Calculated properties

formula	space group	case	theory	remark	result
VW2GeSi5	I4mm, #107	Ge_Si (q = 0) defect (site 3 of 5), 36-atom host supercell	hybrid DFT (HSE06)	-	density of states within about 0.4 eV of the Fermi level 0.204 states/eV per atom
BaY2O2	I4/mmm, #139	-	DFT (r2SCAN)	-	density of states within about 0.2 eV of the Fermi level 0.521 states/eV per atom
Y3RhAl3Sn2	P-62m	(10-10) surface, 18.6 Å film	hybrid DFT (HSE06)	-	calculated band gap 0.0 eV
MnNi5	Cmmm	(100) surface, 5.2 Å film	vdW-DF2	doubtful: it includes the strain energy of another functional's geometry	surface energy 1.7 J/m²
RhGe4	P3121	-	DFT (r2SCAN)	-	energy of formation -0.1 eV per atom
VMo	Fd-3m, #227	Vac_V (q = 0) defect, 32-atom host supercell	vdW-DF3-opt2	-	density of states within about 0.4 eV of the Fermi level 0.943 states/eV per atom
LaYCu2Hf4N8	Amm2, #38	-	hybrid DFT (HSE06)	-	bulk modulus 206 GPa
ZrSnO4	I41md	-	rigid-ion Morse (force field)	-	energy of mixing from SnO2 and ZrO2 in the P42/mnm structure 3.645 meV/atom
Hf3ZrIn4N8	I4mm, #107	-	PET-MAD-S 1.6 (machine-learned potential)	-	energy of formation -0.9 eV per atom
La2PtGa (100) surface	P2_1/m, #11	film thickness 17.1 Å	OFR2	doubtful: it includes the strain energy of another functional's geometry	surface energy 0.9 J/m²
NbNiTe5	Cmcm	-	rVV10	-	density of states within about 0.4 eV of the Fermi level 0.394 states/eV per atom
MgNiO3 (0001) surface	R-3, #148	film thickness 4.5 Å	hybrid DFT (HSE06)	-	electron affinity 2.3 eV